Calculated properties

- hydroxylated HfO2 (monoclinic) (-111), 2.3 terminal + 2.3 bridging OH/nm^2, reaction Ni(CO)4 → Ni(CO)3* + CO (neutral ligand's displacement), periodic surface cell, 1.31 nm²: transition-state theory on HSE06-D3(BJ)//r²SCAN+rVV10 (remark: not checked against measurements) log₁₀ of the rate of crossing the barrier from the gas, per free site, in s⁻¹, at p = 1 Torr and T = 100 °C -3.7, log₁₀ of the rate of crossing the barrier from the gas, per free site, in s⁻¹, at p = 1 Torr and T = 200 °C -2.7, log₁₀ of the rate of crossing the barrier from the gas, per free site, in s⁻¹, at p = 1 Torr and T = 300 °C -2.1, log₁₀ of the rate of crossing the barrier from the gas, per free site, in s⁻¹, at p = 1 Torr and T = 400 °C -1.6, log10[k(100 °C)/s⁻¹], starting from the adsorbed state -1.3, log10[k(200 °C)/s⁻¹], starting from the adsorbed state 1.8
- Rh(cyclo[CH2CH2CHCHCH2CHCHCH])Cp adsorbed on Rh(100): rev-vdW-DF2 (remark: an adsorbate's ring lies on the surface, and has nearly left its metal) adsorbate net charge from Bader charge analysis -0.28 e, Δφ on adsorption at 1.82 nm² per adsorbate -1.07 eV, upper end of the adsorbate's harmonic vibrational spectrum 3101 cm-1
- gaseous Sc(allyl)3, name: tris(allyl)scandium: ωB97M-V//ωB97X-D3(BJ) weight of C-centered 2p orbitals in the relaxed anion's excess-electron orbital 39 %, weight of Sc-centered 3d orbitals in the relaxed anion's excess-electron orbital 38 %, weight of Sc-centered 4s orbitals in the relaxed anion's excess-electron orbital 6 %, fraction of the excess-electron orbital not spanned by the occupied free-atom shells at the anion equilibrium geometry 13 %, root-mean-square (RMS) radius of the orbital occupied by the extra electron in the geometry-optimized anion 2.1 Å
- gaseous MePO3H2, name: methylphosphonic acid: binary-encounter-Bethe (BEB) theory on G0W0 levels//ωB97X-D3(BJ) (remark: not checked against measurements) total EI cross section (12 eV) 0.0915 Å², total EI cross section (15 eV) 0.754 Å², total EI cross section (20 eV) 2.90 Å², total EI cross section (30 eV) 6.46 Å², total EI cross section (50 eV) 9.89 Å², total EI cross section (70 eV) 11.0 Å²
- low-cristobalite SiO2(101) (single-silanol coverage: 4.9 nm⁻²), band of the O-H stretch of weakly hydrogen-bonded OH bonded to Si (the lower in wavenumber of 2 such; one mode per cell) at the reacting site before the step O-H* + Ir(MeCp)(chd) → O-Ir(chd)* + MeCpH (chd = 1,3-cyclohexadiene), supercell cross-section 1.6 nm²: rev-vdW-DF2 (remark: such values missed their lab check in r2SCAN+rVV10) wave number (harmonic) 3540 cm-1
- freestanding ZrO2 membrane with (001) faces and 6 cation layers, derived from the polar oIII polymorph (Pca2_1), polar axis c, 1×2 cell, with 2 × (OH⁻ added on the positive face and H⁺ added on the negative face), doped with 1 La for Zr and 1 interstitial H per 53 Å² cell, dopants in the middle layers: PBEsol on r²SCAN+rVV10 geometries (remark: not checked against measurements; includes a rearrangement of a face) solution energy E_sol referenced to h-La2O3, H2O and m-ZrO2 -0.306 eV per La
- wurtzite GaN (P63mc), In–Mn complex (In_Ga–Mn_Ga), charge 0, spin 2, about Cs symmetry, nucleus: N with 3 Ga at 1.94 Å and 1 Mn at 2.03 Å, 2.03 Å from the atom with the most spin: r²SCAN on HSE06 geometries (remark: in a test radical the isotropic part was over 25% off the all-electron value) a_iso(¹⁴N) 4.72 MHz, ¹⁴N anisotropic hyperfine constant b (A∥ = a + 2b) 0.76 MHz
- reaction Ti(N(CH3)2)2Cl2* → Ti(CH3NCH2)(N(CH3)2)Cl2* + H* on Si-terminated C49-TiSi2(021) (axes a < c < b): rev-vdW-DF2 (remark: this method puts whole depositions too far uphill) reaction energy with each species adsorbed separately -0.24 eV
- a free-standing (100) film of 6 cation layers cut from non-polar orthorhombic (Pbcn) ZrO2, indexed on a 5.0 × 5.6 × 5.2 Å cell, bare: HSE06 on r²SCAN+rVV10 geometries (remark: this method missed its lab check; the Pbcn crystal isn't quite a minimum; it may have no barrier to the lower form; only metastable; the k-mesh can miss a band edge) ionization energy from the bulk VBM averaged over both surfaces 8.66 eV
- interstitial B at the Σ9 (221)[1-10] symmetric tilt grain boundary in fluorite CoSi2, one solute per 1.27 nm² of boundary area: PBEsol (remark: not checked against measurements; it's nearly two separate defects in one place; on the faces it's nearly two separate defects) ΔW_sep per solute atom (Rice-Wang), solute at the most stable site of either fracture surface, negative for embrittlement -0.88 eV
- amorphous Ga2O3, Ga atom (bonded to 4 O; 1.55 Å from the defect) at an O vacancy (charge +2; the missing O was bonded to 3 Ga; nearest metals Ga at 1.6 Å, Ga at 2.0 Å, Ga at 2.1 Å, Ga at 3.6 Å and Ga at 3.6 Å): r2SCAN (remark: not checked against measurements; a learned potential made the glass; includes a lasting rearrangement of the glass; without the cell's charged background, about 0.2 eV higher per unit of positive charge; with the core hole its sign may differ) Ga 1s BE shift (initial state only) vs. mean Ga BE of the defect-free film -0.01 eV, initial-state ΔBE(Ga 1s) vs. the same atom without the defect 0.27 eV
- amorphous gallium zinc oxide with an atomic Ga:Zn ratio of 2:1, Ga atom (bonded to 4 O; 2.35 Å from the defect) at interstitial H (charge +1; as a hydroxyl; nearest metals Ga at 2.3 Å, Ga at 2.5 Å, Ga at 2.5 Å, Ga at 2.7 Å and Zn at 2.8 Å): r2SCAN (remark: such values missed their lab check; a learned potential made the glass; includes a lasting rearrangement of the glass) ⁷¹Ga QCC (C_Q) -15.6 MHz, quadrupolar asymmetry parameter ηQ 0.82
- monoclinic indium gallium zinc oxide InGaZnO4 (P2/m), Si–vacancy complex (Si_Ga–V_Ga), no cation disorder, net spin moment 1 μB in charge state -1 and 0 μB in charge state -2, charge state -1 being a metastable configuration: DD-r²SCAN (remark: one charge is never the lowest (negative U)) total mass-weighted distortion ΔQ (-1/-2) 3.60 amu^½ Å, maximum displacement of any atom between the q = -1 and q = -2 geometries 0.21 Å
- Al(iPr-amd)(CH3)* → Al(CH3)* + iPr-amd* on the Al-terminated NiAl(100) surface, iPr-amd: N,N'-diisopropylacetamidinate: r²SCAN+rVV10//rev-vdW-DF2 (remark: the same calculation in rev-vdW-DF2 missed its lab check; DFT didn't follow the whole path) activation barrier relative to the adsorbed reactant 1.09 eV
- intermediate formed when WBr5 undergoes gas-phase ligand exchange with AlCl3 to yield WBr4Cl and AlBrCl2, spin doublet, holding both the reactant bond and the product bond: ωB97X-D3(BJ) W–Br distance (bond broken in the reaction) 2.67 Å, Mayer bond order (MBO) of the W–Br bond cleaved during the reaction 0.55, Al–Cl distance (bond broken in the reaction) 2.22 Å, Mayer bond order (MBO) of the Al–Cl bond cleaved during the reaction 0.76, W–Cl distance (bond formed in the reaction) 2.55 Å, tungsten-chlorine bond order from Mayer analysis for the bond that the reaction forms 0.51
- the reaction MoH2Cp2* → MoHCp2* + H* on Si-terminated tetragonal MoSi2(112) precovered with 7.3 H per nm², 1.65 nm² cell: harmonic transition-state theory on optB88-vdW//rev-vdW-DF2 (remark: the same calculation in rev-vdW-DF2 missed its lab check on clean surfaces' barriers; the surface itself rearranges; may be too fast, as any rise to the separated fragments isn't counted) log10 of the forward rate constant in s⁻¹ at 200 °C 6.6, log10 of the forward rate constant in s⁻¹ at 300 °C 7.7, log10 of the forward rate constant in s⁻¹ at 400 °C 8.5
- N_O near the a-HfO2/a-InGaZn4O7 interface, a-HfO2 side, 1.7 Å from interface 2, site with 3 Hf nearest neighbors: HSE06 (remark: one site in one model; includes a wider rearrangement of the stack; this method missed its lab check) U_eff = E(q+1) + E(q−1) − 2E(q) at q = 0 -0.76 eV
- lone Nb ad-atom directly on GaAs(110), with no layer in between, unreacted adsorbed state: rev-vdW-DF2 (remark: the same calculation in r2SCAN+rVV10 missed its lab check; the program warned about an electronic state) adatom adsorption energy vs. free atom, sign chosen so that positive means bound 4.95 eV
- oxygen interstitial close to the amorphous HfO2/amorphous SiO2 interface, in a-HfO2, 1.3 Å from interface 1, nearest neighbours 3 Hf (q = +1) and 1 Hf + 1 Si (q = -2): TASK (remark: one site in one model; a metastable level in HSE06; the glass itself may hold the carrier; includes a wider rearrangement of the stack; not converged with the cell's size; its depth differs with its charge; the same calculation in HSE06 missed its lab check) -1/-2 trap level above the valence band edge of amorphous HfO2 0.59 eV
- inverse spinel Zn2SnO4 (P4122), Mg dopant on a Sn site: HSE06 (remark: the carriers may be the host's own; a charge may not be stable; the host's gap may be too narrow) trap level Et − Ev (+/0) 1.08 eV, donor ionization energy (+/0) 2.23 eV
- cubic ruthenium silicide RuSi (Pm-3m), Mo dopant on a Ru site, chemical potentials bounded by the elemental phases or spontaneous vacancy formation, competing compounds not considered: RPBE on r²SCAN geometries (remark: not checked against measurements; may not be converged with the cell's size) dissolution energy of Mo from bulk Mo (Ru-rich) -0.04 eV, dissolution energy of Mo from bulk Mo (Si-rich) -0.51 eV
- β-Si3N4(0001) with respective NH2 and NH surface densities of 6.0 and 6.0 nm⁻², reaction N-H* + P(NMe2)3 → N-P(NMe2)2* + HNMe2 (first ligand exchange), slab area 1.50 nm² per cell: r²SCAN+rVV10 (remark: so low a frequency is only rough) saddle-point imaginary-mode frequency (lower bound) 111 cm-1
- (2×1)-reconstructed Si(100) surface with each dimer atom capped by a single H, band of the umbrella of CH3 bonded to N (2 modes per cell) at the reacting site after the step Si-H* + Mo(NtBu)2(NMe2)2 → Si-Mo(NtBu)2(NMe2)* + HNMe2, supercell cross-section 1.2 nm²: PBEsol (remark: not checked against measurements; the product may have lower forms; rough, from few k-points) infrared intensity per cell, sum of the two in-plane polarizations 9.3 km/mol
- single Pt-for-Ru substitution in the uppermost atomic plane of Ru(10-11): RPBE on rescaled rev-vdW-DF2 geometries (remark: the same calculation in rev-vdW-DF2 missed its lab check on pure metals) Pt-for-Ru substitution energy vs. solid platinum and ruthenium -0.84 eV, E_seg (vs. equivalent site 4.4 Å deep, negative when this site is preferred) -0.82 eV
- hexagonal tantalum nitride TaN (P-62m), Hf diffusing by the vacancy mechanism, substitutional on the Ta site, paired with V_Ta: RPBE on r²SCAN geometries (remark: not checked against measurements; may not be converged with the cell's size) Eb(solute–vacancy), with Eb > 0 for attraction -0.17 eV
- Si dangling bond (backed by three Si) with added F near the interface of HfO2/SiO2 on Si(001) (model 2), 0.8 Å inside the Si from interface 1, where its top (001) surface meets SiO2: r2SCAN (remark: one site in one model; shallow levels aren't counted; a lower structure may be missing) equilibrium charge state for any Fermi level position in the Si gap 0.00 e
- aqueous conversion of [La(C2H5O7P2)(H2O)5] (distorted dodecahedral, singlet, ligand bound by 3 phosphoryl O, protonated at alcohol O and phosphoryl O) to [La(C2H5O7P2)(H2O)7] (tricapped trigonal prismatic, singlet, ligand bound by 2 phosphoryl O, protonated at alcohol O and phosphoryl O), balanced by liquid water; ligand, in any protonation state: 1-hydroxyethane-1,1-diphosphonate: r²SCAN-D4/SMD//B3LYP-D4 with no outer waters (remark: not checked against measurements) change in standard Gibbs free energy at 25 °C 9.8 kJ/mol
- one CH4 molecule on free-standing monolayer hexagonal BN with a 13-atom nanopore (the three rings meeting at one B) whose 9 rim atoms each bear a single H, at the saddle point for passage through the sheet: r²SCAN+rVV10 computed electronic bandgap at the Gamma point (periodic sheet, 92 atoms) 5.03 eV
- amorphous In-Zn oxide (In:Zn = 1:5), In atom (bonded to 5 O; to 4 O without the defect; 2.88 Å from the defect) at interstitial H (charge +1; as a hydroxyl; nearest metals Zn at 2.4 Å, Zn at 2.4 Å, Zn at 2.5 Å, In at 2.7 Å and Zn at 2.7 Å): r2SCAN (remark: not checked against measurements; a learned potential made the glass; without the cell's charged background, about 0.2 eV higher per unit of positive charge; with the core hole its sign may differ) In 1s BE shift (initial state only) vs. mean In BE of the defect-free film 0.30 eV, initial-state ΔBE(In 1s) vs. the same atom without the defect -0.03 eV
- *SiF3N(CH3)2 decomposition to *N(CH3)2 + *SiF3 over the Ni/Si-terminated (010) facet of NiSi (lattice constants b < a < c): RPBE//rev-vdW-DF2 (remark: the reactant is unbound in this method, so this means little) activation barrier relative to the adsorbed reactant 0.34 eV
- amorphous indium gallium oxide with an atomic In:Ga ratio of 3:1, Ga atom (bonded to 4 O; 3.74 Å from the defect) at interstitial H (charge -1; as a hydroxyl; nearest metals In at 2.5 Å, In at 2.5 Å, In at 2.6 Å, In at 2.8 Å and In at 3.2 Å): LAK on r²SCAN geometries (remark: such values missed their lab check; a learned potential made the glass; metals trap two of the electrons, and in HSE06 such forms are almost never as stable as charge +1; includes a lasting rearrangement of the glass) ⁷¹Ga QCC (C_Q) -17.2 MHz
- amorphous In-Ga oxide (In:Ga = 2:1), In atom (with a share of the trapped electrons; neighbours O at 2.09, 2.13 and 2.23 Å; nearest metal In at 2.83 Å; 3.17 Å from the defect) at interstitial H (charge -1; as a hydroxyl; nearest metals In at 2.8 Å, In at 2.9 Å, Ga at 2.9 Å, In at 3.0 Å and In at 3.1 Å): r²SCAN ΔSCF (remark: not checked against measurements; a learned potential made the glass; metals trap two of the electrons, and in HSE06 such forms are almost never as stable as charge +1; includes a lasting rearrangement of the glass; without the cell's charged background, about 0.2 eV higher per unit of positive charge) EB(In 3d) − ⟨EB(In 3d, defect-free film)⟩ -0.47 eV